* MnRu5 (P2/m, no. 10): PET-OMat-S (machine-learned potential) elastic-constant Debye temperature TD 484.6 K
* ordered ZrIn0.5Al0.5 (P4/mmm, no. 123), neutral zirconium monovacancy (V_Zr), 32 atoms/cell: DFT-r2SCAN mean outward NN displacement Δr around the defect -0.044 Å, maximum host-atom displacement 0.129 Å
* Rb2CuTaSe4 (Fddd), (010) surface, 6.9 Å film: DFT-PBEsol electron affinity 2.47 eV
* Sr3Au2In7 (C2/m, no. 12), tin atom occupying an indium lattice site (Sn_In) (7-fold site), 1-in-21 replacement: DFT-PBEsol energy of substitution -0.09 eV
* Zr2RuGa3 (10-10) (P63/mmc, no. 194), slab thickness = 9.0 Å: vdW-DF3-opt2 (remark: doubtful: it includes the strain energy of another functional's geometry) surface energy per unit area 1.67 J/m²
* Zn2SnSiP4 (I-4, no. 82), indium atom occupying a silicon lattice site (In_Si), 1-in-5 replacement: r2SCAN+rVV10 energy of substitution 0.99 eV
* Ti5Ge2Bi (Fmmm), Zn substituting for Ge, 1 in 8: DFT (LDA) density of states within about 0.4 eV of the Fermi energy 1.121 states/eV per atom
* AuAl (I4/mcm): DFT-r2SCAN lattice constant a 8.747 Å, c-axis lattice parameter 4.784 Å, density 8.128 g/cm³, mean NN distance 2.560 Å, minimum interatomic distance 2.560 Å [expt.: AuAl (monoclinic B31, P21/m): density = 10.7 g/cm³]
* NbVO5 (100) (P4/nmm, no. 129), slab thickness = 13.5 Å: DFT-PBEsol electron affinity 5.72 eV
* Mo4S5Se2Te, free-standing 2D crystal: DFT-HSE06 (remark: doubtful) electron affinity 3.63 eV
* Zn5STe4 (Imm2), (100) surface, 6.3 Å film: DFT-r2SCAN surface energy per unit area 0.34 J/m²
* Mn3B2 (P4/mbm, no. 127): PET-OMat-S (machine-learned potential) (remark: without LO-TO splitting) highest optical phonon frequency at Γ 716 cm-1